DFT results

K$_2$ThO$_3$ (C2/c, #15)
functional: r2SCAN
calculated density: 5.33 g/cm^3
decomposition energy (negative if stable): -85 meV per atom
cohesive energy E$_c$: 5.51 eV/atom
experiment: density = 5.4 g/cm³ (monoclinic, Li2TiO3 type, experimental density)

Li$_3$NiSbO$_5$ (P$\bar{1}$, #2)
functional: r2SCAN+U
calculated density: 4.98 g/cm^3
decomposition energy (negative if stable): 8 meV per atom